Task: estimate the DFT-LDA result for LaSi4Sr [I-4m2].
Answer: density of states within about 0.2 eV of the Fermi level 0.374 states/eV per atom

Q: What does DFT (PBEsol) give for Ge2La2Te [R-3m]?
A: The resistivity times mean free path, ρλ (along c) is 73.54 10⁻¹⁶ Ω m².

Q: What does r2SCAN meta-GGA give for AgPt [P-3m1]?
A: The volume is 16.1 Å³ per atom.

Task: estimate the DFT (PBEsol) result for RbBr2 [I4/mmm] (remark: without LO-TO splitting).
Answer: top optical phonon 227 cm⁻¹

Q: What does PET-OMat-S (machine-learned potential) give for CdHgMgO4Sn [Cm]?
A: The volume is 15.7 Å³ per atom.

Task: estimate the r2SCAN meta-GGA result for Eu2GeMg2Si [Pmc2_1].
Answer: net moment 2.33 μB per atom

Task: estimate the HSE06 hybrid DFT result for Ti6ZnSi [Pm-3].
Answer: lowest optical phonon at the zone centre (negative if imaginary) 159.4 cm⁻¹

Task: estimate the rVV10 result for NbMo3S2Se6 [P3m1].
Answer: density of states within about 0.4 eV of the Fermi level 0.235 states/eV per atom, shear modulus (Hill average) 28.62 GPa, Young's modulus (Hill average) 72.32 GPa, elastic constant C11 160.7 GPa, elastic constant C12 47.13 GPa and elastic constant C13 13.84 GPa

Task: estimate the DFT (PBEsol) result for C2Sc3 [R-3c].
Answer: volume 14.9 Å³ per atom

Q: What does DFT-LDA give for Br5ClK2V2 [Amm2] (at the lattice parameters of Rb2V2Br5Cl)?
A: The largest spin moment on one atom is 2.871 μB.

Task: estimate the DFT-LDA result for Br6In2NaY [R3] (+5.4% shear deformation between [0001] and [11-20]).
Answer: energy relative to the unstrained cell 1.738 meV/atom and shear stress 0.330 GPa

Q: What does SevenNet-0 (machine-learned potential) give for CoTa2W [Fm-3m]?
A: The shear modulus (Hill average) is 33.94 GPa, the Young's modulus (Hill average) is 97.28 GPa, the elastic constant C11 is 284.3 GPa, the elastic constant C12 is 222.9 GPa, the elastic constant C44 is 36.26 GPa and the Poisson's ratio (Hill average) is 0.433.

Q: What does DFT (PBEsol) give for BBa3N3 [P4/mmm] (remark: doubtful: the cell is unstable against strain in DFT)?
A: The elastic constant C11 is 100.2 GPa, the elastic constant C12 is 37.34 GPa, the elastic constant C13 is 41.15 GPa, the elastic constant C33 is 136.7 GPa and the elastic constant C44 is -6.98 GPa.

Q: What does PBEsol+DMFT give for CaHgNi4 [F-43m]?
A: The calculated band gap is 0.00 eV.

Q: What does DFT (PBEsol) give for Cd2InLiTe4 [I-42m]?
A: The mean electron mass is 0.12 electron masses.

Q: What does r2SCAN+D3(BJ) give for SSeW [P-3m1] (biaxially strained by -2.4% in the (0001) plane, cell otherwise fixed)?
A: The mean distance to the nearest neighbour is 2.433 Å, the shortest distance from W to its first shell of neighbours is 2.395 Å and the longest distance from W to its first shell of neighbours is 2.510 Å.